Calculated properties

Q: What does PBEsol on HSE06 geometries give for Pb on the Mg site in magnesium oxide in Fm-3m, No. 225 (charge +1, spin 1/2, about Oh symmetry, nucleus: Mg with 6 O at 2.06 to 2.16 Å, 3.06 Å from the atom with the most spin, mean of 12 alike)?
A: The CQ(²⁵Mg) is 2.21 MHz and the local spin population from Voronoi analysis is -0.001 electrons.

Task: estimate the HISS result for a near-interface V_N–H defect in the Al2SiO5/GaN(0001) stack (interface 1 (Al2SiO5 on Ga-polar GaN(0001)), 1.5 Å into the GaN) (remark: one site in one model; the passivant doesn't stay bonded at the defect; not checked against measurements).
Answer: dissociation energy for release of a free H atom, defect charge q = 0 in both initial and final states 2.92 eV and energy gain on capture of a neutral H atom from vacuum (Fermi level at the GaN conduction-band minimum, positive if exothermic) 2.12 eV

Q: What does HSE06 give for Al on Si's site next to Te on Si's site in diamond cubic Si in Fd-3m (net spin 0 μB at charge +1 and 1 μB at charge 0) (remark: depends on the cell's size; such energies were too low in their lab check)?
A: The vertical absorption energy for exciting an electron from the defect at charge 0 to the conduction band is 0.10 eV, the Eem for hole capture at q = 0 (vertical, if radiative) is 1.04 eV and the vertical photoionisation energy for hole release from charge state +1 is 1.09 eV.

Task: estimate the PBE0-D3(BJ)//ωB97X-D3(BJ) result for the gas-phase dissociative ionization e⁻ + AsMe2(OSiMe3) → AsMe2 + OSiMe3⁺ (rearranged) + 2 e⁻ (remark: not checked against measurements).
Answer: minimum energy thermochemically required for the reaction at 0 K 9.64 eV

Q: What does HSE06 + one-dimensional multiphonon theory give for Cr on Hf's site in HfZrO4 in Pc (net spin 1 μB at charge +1 and 2 μB at charge 0) (remark: the host also self-traps holes; such values missed their lab check badly, and real capture can be far faster)?
A: The σp(T = 300 K) for direct multiphonon capture of a hole at a defect of charge 0 is 6.6e-16 cm², the σp(T = 150 K) for direct multiphonon capture of a hole at a defect of charge 0 is 1.1e-15 cm², the σp(T = 450 K) for direct multiphonon capture of a hole at a defect of charge 0 is 4.7e-16 cm², the direct multiphonon hole capture coefficient at 300 K for the defect in charge state 0 is 4.8e-09 cm³/s and the local Arrhenius activation energy of the cross-section for capturing a hole at charge 0, near 300 K is -0.02 eV.

Task: estimate the LAK on r²SCAN geometries result for tellurium-doped AlP (F-43m) with a dopant concentration of 3.8×10²⁰ atoms/cm³ (1.56% of the phosphorus replaced) (periodically repeated neutral dopants, lattice constants fixed at the undoped r2SCAN values, no SOC) (remark: not checked against measurements).
Answer: carrier group velocity at the Fermi surface divided by that of the pristine host band, corrected for the array's zone folding 1.01, Fermi-surface spectral weight of the unfolded band 93 %, relative Te weight in the band's Fermi-surface states 1.9 % and Fermi-surface band character from the original atom on the dopant site, before substitution 0.7 %

Task: estimate the LAK on r²SCAN geometries result for an In atom (with a share of the trapped electrons; neighbours O at 2.07, 2.21, 2.27 and 2.46 Å; nearest metal Zn at 2.55 Å; 1.76 Å from the defect) at an O vacancy (charge 0; the missing O was bonded to 1 In and 2 Zn; nearest metals Zn at 1.2 Å, In at 1.8 Å, Zn at 2.5 Å, Zn at 3.3 Å and Zn at 3.3 Å) in amorphous In-Ga-Zn-O (In:Ga:Zn = 2:1:3) (remark: such values missed their lab check, which had only other elements; a learned potential made the glass; the sign means little, as η is near 1).
Answer: C_Q (e²qQ/h) of ¹¹⁵In 390 MHz and electric field gradient asymmetry parameter 0.92

Task: estimate the PBEsol result for S/Re(0001) (single adatom) (remark: the same calculation in r2SCAN+rVV10 missed its lab check on barriers).
Answer: hopping barrier along the easiest diffusion direction 0.540 eV

Q: What does r²SCAN+rVV10 give for wurtzite-type GaN with magnesium substituted on 25% and germanium on 25% of the cation sites (σ = 0, Ga24Mg12Ge12N48 SQS (one configuration), lowest path found for P reversal of 48 f.u., no constraint on the path)?
A: The volume per cation at the transition state is 23.55 Å³, the c/a ratio at the transition state is 1.624 and the calculated Eg (at the transition state) is 1.6 eV.

Q: What does ωB97M-V/SMD//B3LYP-D4 give for the second intermediate in the aqueous cleavage of the Si-Si bond of Si(OH)3-Si(OH)3 (a cluster model of silicon) by HF (3 further explicit waters, etchant at 1 mol/L, associative path; at this point: with the bond broken and a new group on the center)?
A: The IAO atomic charge at the Si centre is 1.99 e, the IAO charge on the leaving Si is 0.94 e and the new-bond Si–F Wiberg index is 0.61.

Q: What does r²SCAN give for a V_N–O complex near the Si3N4/polar GaN interface (interface 1, GaN (0001) (Ga face)/amorphous Si3N4, d = 1.5 Å into the Si3N4) (remark: one site in one model; one charge is only metastable; the defect moves or rebonds away from this site; the same calculation in HSE06 missed its lab check)?
A: The thermodynamic charge transition level ε(+1/0) referenced to the GaN valence band maximum is 2.50 eV.

Q: What does a mean-field microkinetic model on optB88-vdW//rev-vdW-DF2 (worse than guessing on published processes) give for ABC-type thermal Ru ALD on Ru(10-11) (A = Ru(C6H6)(chd), B = O3, C = H2) (doses: 10 Pa for 2 s then 100 Pa for 10 s then 100 Pa for 10 s, with 5 s purges, chd: 1,3-cyclohexadiene) (remark: this model missed its lab check; the model has no sink for the precursor's carbon, so any that stays limits growth; saturation is unsure, as dense layers rebuild the surface; self-limited growth)?
A: The net Ru gain per ALD cycle at a substrate temperature of 200 °C is 0.55 atoms/nm², the net Ru gain per ALD cycle at a substrate temperature of 300 °C is 1.3 atoms/nm² and the net Ru gain per ALD cycle at a substrate temperature of 400 °C is 1.5 atoms/nm².

Q: What does LAK on r²SCAN geometries give for an O atom (bonded to 1 Ga and 2 Zn; 2.95 Å from the defect) at interstitial H (charge -1; as H on metal; nearest metals Ga at 1.6 Å, Ga at 2.0 Å, Ga at 2.9 Å, In at 3.0 Å and Zn at 3.3 Å) in amorphous In-Ga-Zn oxide (In:Ga:Zn = 1:3:6) (remark: such values missed their lab check; a learned potential made the glass; usually not the lowest form at this charge)?
A: The ¹⁷O quadrupolar coupling constant C_Q is 3.59 MHz.

Task: estimate the rev-vdW-DF2 result for the CH3CH2CH2CH2/TiSi(210) adsorption system (Si-terminated surface, crystal axes chosen so that b < c < a) (remark: this method missed its lab check).
Answer: reaction energy of formation from gaseous CH4 and gaseous H2 2.11 eV

Q: What does BEEF-vdW on rescaled rev-vdW-DF2 geometries give for TiN(100) with one Ti at 4.2 Å depth replaced by Br (remark: the same calculation in rev-vdW-DF2 missed its lab check on pure metals)?
A: The ΔE for host + HBr(g) → host with Br replacing one Ti + ½ H2(g) + Ti(s) is 9.73 eV.

Task: estimate the r²SCAN+rVV10 on r²SCAN geometries result for the recoil ejection of GeBr from the surface of surface formed when 6.3 Br atoms per nm² are added to clean Ge(100) with p(2×2) dimer buckling (entire GeBr fragment knocked perpendicularly away from the surface, initially held by 3 Ge–Ge bonds with its Ge atom 2.18 Å lower than the highest atom, lateral cell area 1.28 nm², 0 K) (remark: the same calculation in r2SCAN missed its lab check on differences between elements' cohesive energies).
Answer: unrelaxed removal energy of neutral GeBr (all atoms fixed) 5.10 eV

Q: What does r²SCAN give for Ti interstitial in a-Si4O5N2 (for q = 0, averaged over cells with only the lowest-energy site of each counted) (remark: this method missed its lab check; a learned potential made the glass)?
A: The shortest Ti–X distance (X = any atom) is 1.92 angstrom.

Task: estimate the LAK on r²SCAN geometries result for a Ga atom (bonded to 4 O and 1 H; to 4 O without the defect; 1.79 Å from the defect) at interstitial H (charge -1; as H on metal; nearest metals Zn at 1.6 Å, Ga at 1.8 Å, Ga at 2.9 Å, Zn at 3.1 Å and Zn at 3.2 Å) in amorphous Ga-Zn oxide (Ga:Zn = 2:1) (remark: such values missed their lab check; a learned potential made the glass; usually not the lowest form at this charge; the sign means little, as η is near 1).
Answer: gallium-71 quadrupolar coupling C_Q 11.0 MHz

Q: What does ωB97M-V/SMD//B3LYP-D4 give for the first intermediate in the aqueous cleavage of the Si-N bond of Si(NH2)3-NH2 (a cluster model of silicon nitride) by acid hydrolysis with H3O⁺ (2 further explicit waters, etchant at 1 mol/L, associative path; at this point: adduct)?
A: The Si-N Wiberg bond order (bond to the leaving group) is 0.81, the IAO atomic charge at the Si centre is 1.72 e, the IAO charge on the leaving N is -1.05 e and the new-bond Si–O Wiberg index is 0.38.

Q: What does PBEsol on r²SCAN+rVV10 geometries give for a polar Pca2_1 HfO2(111) slab between the (0001) faces of two ruthenium electrodes shorted together (6 cation planes thick, hcp Ru strained to fit the film, abrupt single-domain model, polarization counted from cubic fluorite, with 1/2 O removed for each outermost cation at its top interface, polarized away from the top interface) (remark: not checked against measurements; includes any change in the interface's reconstruction)?
A: The uncorrected oxygen removal energy at the stoichiometric interface with respect to O2 at 0 K is 3.72 eV per O removed.

Q: What does PBEsol give for the band of the Si-O stretch of O bonded to Hf and Si (mixed with the Hf-O stretch of O bonded to Hf and Si; one mode per cell) at the reacting site before the step O-HfBr3* + H2S → O-HfBr2(SH)* + HBr (earlier: HfBr4 binds at O-H and loses Br as HBr) on α-cristobalite SiO2(101) with 4.9 single silanols per nm² (1.6 nm² cell)?
A: The d_avg of the bonds involved in the stretching mode is 1.630 angstrom.

Q: What does DD-PBE0 on HSE06 geometries give for Li on Zn's site next to Li on Zn's site in InGaZnO4 in P2/m (Ga and Zn ordered in rows, charge -1, spin 1/2, about Cs symmetry, nucleus: O with 1 Li at 1.95 Å and 3 In at 2.12 to 2.14 Å, 2.87 Å from the atom with the most spin, mean of 2 alike)?
A: The ¹⁷O Fermi contact term is -4.54 MHz, the A_dip(¹⁷O) (A∥ = A_iso + 2A_dip) is -4.00 MHz, the oxygen-17 quadrupole coupling constant (QCC) is 2.84 MHz and the local spin population from Voronoi analysis is 0.021 electrons.

Task: estimate the r²SCAN with HSE06 band edges result for Sc on the Ti site in anatase titanium dioxide (remark: a further charge may be stable; this method missed its lab check).
Answer: most positive stable charge 1 e

Q: What does RPBE give for a threefold-coordinated Ga with a dangling bond, bonded to two As and one O, near the interface of Al2O3 on the Ga-terminated GaAs(001) surface (0.5 Å into the GaAs from interface 2, the lower cation-terminated (001) face of GaAs against Al2O3, total charge 0, reaction: Ga• + HF → Ga-F + H) (remark: one path at one site in one model; not checked against measurements)?
A: The asymptotic reaction energy (separated reactants to separated products) is 0.87 eV.

Q: What does HSE06 give for W on the Ti site in tetragonal strontium titanate in I4/mcm, No. 140 (charge +1, spin 1/2, about C1 symmetry, nucleus: Ti with 6 O at 1.89 to 2.00 Å, 3.92 Å from the atom with the most spin) (remark: hardly checked against measurements for such a metal; much of the isotropic part may be the PAW potential's error; some of the distortion may be the host's own; the orbital term is left out, and may be large)?
A: The ⁴⁷Ti isotropic hyperfine coupling constant is 3.98 MHz.

Task: estimate the HSE06 result for B on C's site next to P on C's site in 4H-SiC in P63mc (4H polytype, charge +1, spin 1/2, on the quasi-cubic site of C and the quasi-cubic site of C, about C1 symmetry, nucleus: C with 4 Si at 1.85 to 1.90 Å, 3.1 Å from the atom with the most spin).
Answer: principal ¹³C hyperfine coupling constant of smallest magnitude 1.47 MHz, middle principal component of the carbon-13 HFC tensor (ordered by magnitude) 1.66 MHz, largest-magnitude principal value of the ¹³C hyperfine tensor 13.7 MHz and core-polarization contribution to the ¹³C isotropic hyperfine coupling constant -4.49 MHz

Task: estimate the PBEsol on HSE06 geometries result for the complex formed by a monovacancy and a substitutional Be dopant in cubic diamond (carbon) (net charge -2, S = 1 spin state, roughly trigonal (C_3v)).
Answer: integrated spin density summed over all Be sites 0.01 electrons and integrated spin density summed over all C sites 1.99 electrons

Task: estimate the PW6B95-D3(BJ)//ωB97X-D3(BJ) result for the gas-phase protolysis WCl5 + CH3C(O)OH → W(CH3C(O)O)Cl4 + HCl (remark: the same calculation in ωB97M-V missed its lab check on activation energies; part of the path wasn't followed, so the barrier may be higher; strong spin-orbit coupling is left out).
Answer: enthalpy of activation at 298 K (doublet pathway, from separated reactants) -3.9 kJ/mol

Task: estimate the RPBE//rev-vdW-DF2 result for the reaction CH3CCH* → CH3CC* + H* on Hf/N-terminated HfN(100).
Answer: activation barrier relative to the adsorbed reactant 1.08 eV and transition-state energy relative to the gas-phase reactant -0.12 eV

Task: estimate the r²SCAN result for an O atom (bonded to 3 In and 1 Zn; 3.58 Å from the defect) at interstitial H (charge +1; as a hydroxyl; nearest metals In at 2.4 Å, Zn at 2.5 Å, In at 2.6 Å, In at 2.7 Å and In at 3.0 Å) in amorphous In-Ga-Zn-O (In:Ga:Zn = 5:1:6) (remark: not checked against measurements; a learned potential made the glass; without the cell's charged background, about 0.2 eV higher per unit of positive charge; with the core hole its sign may differ).
Answer: ΔEB(O 1s, initial state) with respect to the pristine-film O average 0.33 eV and change in the atom's initial-state O 1s binding energy on introducing the defect 0.65 eV

Task: estimate the ωB97M-V/SMD//B3LYP-D4 result for the aqueous cleavage of the Si-C bond of SiF3-C(SiH3)3 (a cluster model of SiC or SiCO) by F⁻ (3 further explicit waters, etchant at 1 mol/L, associative path) (remark: this method missed its lab check; the change with temperature is unreliable; rough, as its top isn't a saddle).
Answer: activation free energy at 80 °C (largest rise from the reactants or any earlier minimum) 95.3 kJ/mol and log10 of the per-bond transition state theory rate in s⁻¹ at 80 °C in 1 M etchant -1.2

Q: What does PBEsol give for Ni_Au at the 60° 1/2⟨110⟩ dislocation in gold in Fm-3m, No. 225 (dislocation with b = 1/2⟨110⟩ lying along ⟨110⟩ in the (111) slip plane, defect–image distance 8.7 Å along the line)?
A: The dNN(Ni) in the bulk is 2.82 angstrom and the Lowdin charge of Ni, bulk is 0.17 e.